r²SCAN+rVV10 gives the band of the torsion of OH bonded to Si (mixed with the bend of OH bonded to Al; the lower in wavenumber of 2 such; one mode per cell) at the reacting site after the step Al-O-H* + Hf(NMe2)4 → Al-O-Hf(NMe2)3* + HNMe2 (earlier: AlMe3 monomer binds at O-H and loses Me as CH4, then H2O replaces the grafted group's Me with OH, releasing CH4 (twice)) on α-cristobalite SiO2(101) with 4.9 single silanols per nm² (1.6 nm² cell) (remark: not checked against measurements; the product may have lower forms) a surface-normal component of the infrared intensity per cell of 0.8 km/mol.